Computed values

M-phase (P21/c) Hf0.5Zr0.5O2 (111) film with 6 layers of metal ions and vacuum on both sides, alternating Hf and Zr planes, bare slab, 2 Gd replacing Hf plus 1 O vacancy per 49 Å² in-plane cell, dopants in the topmost cation layer by PBEsol on r²SCAN+rVV10 geometries (remark: not checked against measurements) => dissolution energy of bixbyite Gd2O3 with displaced host cations forming monoclinic HfO2 -0.362 eV per Gd, dopant-induced shift in the vacuum-level step ΔE_vac (dopant side minus far side) -0.34 eV
HfO2 (space group Pca21), Sc on Hf's site next to Ta on Hf's site, in its lowest form at each charge by DD-r²SCAN (remark: not checked against measurements) => relaxation volume at charge -1, Fermi level at the top of the valence band -0.1 Å³, relaxation volume in charge state -1 with the Fermi level at the conduction band minimum -1.9 Å³
non-crystalline In–Ga–Zn oxide with [In]:[Ga]:[Zn] = 3:2:1, O atom (bonded to 4 In; 3.95 Å from the defect) at an O vacancy holding one H (charge +1; as H on metal; the missing O was bonded to 4 In; nearest metals In at 2.0 Å, In at 2.2 Å, In at 2.2 Å, In at 2.3 Å and Ga at 3.3 Å) by r²SCAN (remark: not checked against measurements; a learned potential made the glass; without the cell's charged background, about 0.2 eV higher per unit of positive charge; with the core hole its sign may differ) => ΔEB(O 1s, initial state) with respect to the pristine-film O average 0.04 eV, ΔEB(O 1s, initial state) with respect to the same site in the defect-free cell 0.04 eV
amorphous In-Ga-Zn oxide (In:Ga:Zn = 4:2:3), Ga atom (bonded to 4 O; 3.92 Å from the defect) at an O vacancy (charge +2; the missing O was bonded to 4 In; nearest metals In at 2.3 Å, In at 2.5 Å, In at 2.6 Å, Zn at 3.2 Å and In at 3.4 Å) by r²SCAN (remark: not checked against measurements; a learned potential made the glass; without the cell's charged background, about 0.2 eV higher per unit of positive charge; with the core hole its sign may differ) => ΔEB(Ga 1s, initial state) with respect to the pristine-film Ga average -0.24 eV, ΔEB(Ga 1s, initial state) with respect to the same site in the defect-free cell 0.04 eV
dissociation of adsorbed SiHCl3 into adsorbed SiCl3 and H on Rh(100) by optB88-vdW//rev-vdW-DF2 (remark: not checked against measurements) => reaction energy E_rxn, non-interacting separate adsorbates -1.74 eV
a shorted capacitor of tetragonal (P4mm) KNbO3 (001) between Ir-ended IrAl(001) electrodes, 16 cation planes thick, ending in NbO2 below and KO above, CsCl-type IrAl strained to fit the film, abrupt single-domain model, polarized toward the top interface, reached by spontaneous reversal from the opposite polarity, planes counted from the interface that the polarization points away from by r²SCAN+rVV10 (remark: not checked against measurements; the electrode is strained by up to 6.1%) => layer-resolved out-of-plane cation–anion polar shift (cation layer 7) 0.14 angstrom, layer-resolved out-of-plane cation–anion polar shift (cation layer 8) 0.09 angstrom, layer-resolved out-of-plane cation–anion polar shift (cation layer 9) 0.14 angstrom, layer-resolved out-of-plane cation–anion polar shift (cation layer 10) 0.09 angstrom, layer-resolved out-of-plane cation–anion polar shift (cation layer 11) 0.14 angstrom, layer-resolved out-of-plane cation–anion polar shift (cation layer 12) 0.08 angstrom
isolated Al adatom at an Ag-alloyed B-type step edge on Al(111) (Ag in alternate edge sites) by r²SCAN+rVV10 (remark: the adatom is metastable, as it's lower once it enters or rearranges the surface; the added element's arrangement is assumed) => distance to the nearest Al atom at the step's foot 2.68 angstrom, magnitude of the Hirshfeld spin moment at the step's foot 0.00 μB
α-quartz SiO2 (space group P3221), Ga on Si's site next to interstitial Na, in its lowest form at each charge by HSE06 (remark: the supercell may bias an open shell's anisotropy; not checked against measurements) => biaxial strain coefficient of the formation energy ((001) plane, tensile strain positive) in charge state +1, Fermi energy at the valence-band maximum -94 meV/%, strain derivative of the defect formation energy for uniaxial stress along [100] (tensile strain positive), charge state +1, EF at the VBM, minimum over defect orientations -71 meV/%, strain coefficient of the formation energy (tension positive) for uniaxial loading along [100] with free lateral relaxation, most positive over orientations, charge +1, Fermi level at EV 2 meV/%
rutile SnO2 (space group P42/mnm), Ga on Sn's site next to Sb on Sn's site, charge +1, spin 1/2, about Cs symmetry, nucleus: Sn with 6 O at 2.07 Å, 4.66 Å from the atom with the most spin by HSE06 (remark: the isotropic part lacks core polarization) => A(¹¹⁹Sn) principal value (smallest in magnitude) 14.0 MHz, ¹¹⁹Sn hyperfine A-tensor eigenvalue with the second-largest absolute value 14.0 MHz, largest-magnitude ¹¹⁹Sn A-tensor principal component 15.2 MHz
amorphous indium gallium oxide with an atomic In:Ga ratio of 1:2, O atom (neighbours Ga at 1.91 Å (which has 4 O), Ga at 1.95 Å (4 O), In at 2.15 Å (5 O); 1.7 Å from the defect) at an O vacancy (charge +2; the missing O was bonded to 1 In and 2 Ga; nearest metals Ga at 1.8 Å, In at 2.1 Å, Ga at 2.6 Å, Ga at 3.2 Å and In at 3.3 Å) by LAK on r²SCAN geometries (remark: such values missed their lab check; a learned potential made the glass; includes a lasting rearrangement of the glass) => oxygen-17 quadrupolar coupling C_Q 5.75 MHz, ηQ 0.67
amorphous Ga-Zn oxide (Ga:Zn = 1:5), Ga atom (bonded to 5 O; 3.85 Å from the defect) at interstitial H (charge -1; as H on metal; nearest metals Zn at 1.6 Å, Zn at 1.7 Å, Zn at 2.5 Å, Zn at 3.0 Å and Ga at 3.0 Å) by HSE06 on r²SCAN geometries (remark: such values missed their lab check; a learned potential made the glass; usually not the lowest form at this charge; includes a lasting rearrangement of the glass; the sign means little, as η is near 1) => ⁷¹Ga C_Q 22.1 MHz
non-crystalline In–Ga–Zn oxide with [In]:[Ga]:[Zn] = 1:1:4, O atom (bonded to 1 In, 1 Ga and 2 Zn; 1.63 Å from the defect) at an O vacancy (charge +2; the missing O was bonded to 1 Ga and 3 Zn; nearest metals Ga at 1.8 Å, Zn at 2.0 Å, Zn at 2.3 Å, Zn at 2.5 Å and Ga at 2.9 Å) by r²SCAN (remark: not checked against measurements; a learned potential made the glass; without the cell's charged background, about 0.2 eV higher per unit of positive charge; with the core hole its sign may differ) => ΔEB(O 1s, initial state) with respect to the pristine-film O average 0.38 eV, ΔEB(O 1s, initial state) with respect to the same site in the defect-free cell 0.47 eV